DFT results

Within rev-vdW-DF2, Si2Cl6* scission to SiCl2SiCl3* + Cl* on Si-terminated CoSi2 (111) precovered by 3.4 C5H5 (Cp) nm⁻² (1.49 nm² cell) (remark: the surface itself rearranges; the search may have missed a lower arrangement of the layer; the barrier may be too low, as DFT didn't follow the whole path) is found to have a r(Si···Cl) of the scissile bond in the transition structure of 2.80 angstrom, a magnitude of the TS imaginary frequency with the slab atoms held fixed of 73 cm-1, a net Bader charge of the adsorbate at the transition state of -0.78 e and a zero-point energy correction to the forward activation energy of -0.05 eV.
SiHCl3(ads) → SiHCl2(ads) + Cl(ads) on MoSi2(112) (tetragonal, Si termination, O precoverage 12.1 nm⁻²) (1.24 nm² cell) was studied in rev-vdW-DF2 (remark: the layer has a lower arrangement that the search missed; the surface itself rearranges; may include a further rebuilding of the surface; the barrier may be too low, as DFT didn't follow the whole path), where its r(Si···Cl) of the scissile bond in the transition structure equals 2.73 angstrom, its magnitude of the TS imaginary frequency with the slab atoms held fixed equals 58 cm-1, its net Bader charge of the adsorbate at the transition state equals -0.50 e and its zero-point energy correction to the forward activation energy equals -0.06 eV.
the reaction SiCl4* → SiCl3* + Cl* on Si-terminated IrSi(011) (axes b < a < c) precovered with 10.2 P per nm² (1.57 nm² cell) was studied in rev-vdW-DF2 (remark: DFT didn't follow the whole path), where its r(Si···Cl) of the scissile bond in the transition structure equals 2.60 angstrom, its magnitude of the TS imaginary frequency with the slab atoms held fixed equals 70 cm-1, its net Bader charge of the adsorbate at the transition state equals -0.13 e and its zero-point energy correction to the forward activation energy equals -0.02 eV.